MgTi2Nb [P4/mmm, tetragonal], Zr_Ti, 1 out of 16
functional: HSE06
remark: doubtful: it includes the strain energy of another functional's geometry
energy of substitution: 0.04 eV

Mn2IrRhCo2Al2 [P-4m2, tetragonal]
functional: r2SCAN
electronic DOS in a window of about ±0.4 eV centered on the Fermi energy: 0.625 states/eV per atom
degree of spin polarisation around E_F: 28.13 %
largest single-site spin moment (m_max): 3.295 μ_B

Ta2W3MoN6 [Cm, monoclinic], neutral O_i, supercell size: 36 atoms
functional: r2SCAN
electronic DOS in a window of about ±0.4 eV centered on the Fermi energy: 0.390 states/eV per atom

Li8N2Te [I41md, tetragonal], P_Te, 1 out of 4
functional: optPBE-vdW
energy of substitution: 1.83 eV

ordered Hf0.75Ti0.25Se2 [R-3m, rhombohedral]
functional: HSE06+D3
atomic volume: 25.5 Å³/atom

BaZnAlSi2 [I-4m2, tetragonal]
functional: r2SCAN
remark: doubtful
lattice parameter c: 10.24 angstrom

SrYAgSSe2 [Cmcm, orthorhombic], (1 1 0) slab, t_film = 7.8 Å
functional: r2SCAN
CBM depth below vacuum: 3.05 eV

Nb3Au2 [I4/mmm, tetragonal], Ge_Au, 1 out of 10
functional: HSE06
energy of substitution: 0.10 eV